DFT results

Task: estimate the scalar-relativistic CCSD(T) result for a single gas-phase pair of neutral Pd and Tl atoms (classical trajectories on the repulsive branch of the lowest potential curve found, at the stated c.m. energy) (remark: not checked against measurements).
Answer: diffusion cross section at 100 eV 5.74 Å² and diffusion cross section at 300 eV 3.75 Å²

Q: What does scalar-relativistic MP2 give for a single gas-phase pair of neutral Ba and Ir atoms (classical trajectories on the repulsive branch of the lowest potential curve found, at the stated c.m. energy) (remark: not checked against measurements; less sure, as one determinant describes the pair poorly; far from CCSD(T), as second order isn't enough)?
A: The diffusion cross section at 1000 eV is 2.26 Å² and the diffusion cross section at 3000 eV is 1.27 Å².